* BaMn4Se8 (No. 166): HSE06 computed E_g 0.00 eV
* CaAlF5 (No. 14): r2SCAN V_zz at the Ca nucleus 2.28 ×10²¹ V/m², EFG asymmetry parameter η at the Ca site 0.98, Ca quadrupolar coupling constant C_Q (absolute value) 2.25 MHz, highest zero-field quadrupole resonance frequency of the Ca nuclei 0.432 MHz, V_zz at the Al nucleus 2.35 ×10²¹ V/m², EFG asymmetry parameter η at the Al site 0.10
* C23H27N3O3S (No. 1): r2SCAN+rVV10 density 1.39 g cm⁻³
* Nb3Fe8Ga (No. 156): r2SCAN d_NN(Fe–Fe) 2.38 angstrom, nearest-neighbour bond length d(Nb–Fe) 2.78 angstrom, nearest-neighbour bond length d(Fe–Ga) 2.79 angstrom